First-principles data

crystal & space group & system & theory & computed widest gap in the density of states around E$_F$ [eV] & computed highest occupied to lowest unoccupied eigenvalue gap [eV] & total spin moment per cell [μ_B] & largest on-site spin moment [μ_B] & measured \\
\hline
ordered Mg$_{0.5}$Zn$_{0.5}$O & No. 160 & phosphorus-on-oxygen substitution (next to 3 Mg and 1 Zn), under +3% of biaxial strain in the (0001) plane ({111} on the underlying cubic axes), 1 in 14 & PBEsol0 & 1.253 & 0.000 & 1 & 0.347 & Mg0.5Zn0.5O (alloy): band gap = 4.5 eV (film) \\